Simulation summary

Crystal & Case & Method & Remark & Ionization energy [eV] \\
\hline
BiSbSeTe2 & sheet & WC & doubtful & 5.04 \\
Mo$_{3}$S$_{4}$Te$_{2}$ & 2D sheet, uniaxial ε = -0.8% along the shortest lattice translation & PBEsol & doubtful & 4.92 \\
InCl & 2D sheet & HSE06@PBE & - & 5.76 \\
GaTe & 2D sheet & PBEsol & - & 5.35 \\
Hf$_{2}$S$_{3}$Se & 2D sheet, uniaxial ΔL/L$_{0}$ = +3% along the in-plane direction orthogonal to a shortest lattice vector & RPBE & - & 6.04 \\
MoS$_{2}$ & 2D sheet & HSE06 & - & 6.34 \\
PbSnNF & sheet, -1.2% biaxial strain in its plane & PBEsol & doubtful & 5.16 \\
NiSnO$_{2}$Cl$_{2}$ & 2D sheet, uniaxially strained by +1.5% along a shortest lattice vector, transverse dimensions unchanged & HSEsol & doubtful & 5.97 \\
CrAsS$_{4}$ & 2D sheet & PBE & not the ground state & 5.64 \\
Hf$_{2}$TiS$_{3}$Se$_{3}$ & 2D sheet, at the lattice parameters of Hf$_{2}$ZrS$_{3}$Se$_{3}$ & PBE & - & 5.79 \\
InS & 2D sheet, at the lattice parameters of InSe & PW91+SOC & - & 5.71 \\
MoO$_{3}$ & 2D sheet, strained -0.75% along both in-plane axes & PBE & - & 8.45 \\
SnPbSSe & 2D sheet, strained +0.75% along both in-plane axes & PBE & doubtful & 3.87 \\
Sn$_{4}$S$_{3}$Se & 2D sheet, strained +1.5% along both in-plane axes & PBEsol & doubtful & 4.39 \\
GeBi2STe3 & sheet, +1.5% uniaxial strain in its plane, at right angles to a shortest lattice vector & LDA & doubtful & 5.52 \\
In$_{6}$Te$_{3}$SeS$_{2}$ & 2D sheet & HSE06@PBE & doubtful & 6.00 \\